- Tl5Au3Rb (P6/mmm): r²SCAN ΔEf -0.07 eV/atom
- MoLi5As3 (P-1): r²SCAN ΔEf -0.64 eV/atom
- Ba3AsN (Pnma): r2SCAN+rVV10 ΔEf -1.04 eV/atom
- Mn2K3Si2O8 (C2): PBE ΔEf -2.09 eV/atom
- MnGeTe3 (P-31m): r²SCAN ΔEf -0.27 eV/atom
- ThNaPo2 (Fm-3m): r2SCAN+rVV10 ΔEf -0.79 eV/atom
- TbRbTe2 (P6_3/mmc): PBE ΔEf -1.39 eV/atom
- K4MgTe3O12 (R-3m): r²SCAN ΔEf -1.45 eV/atom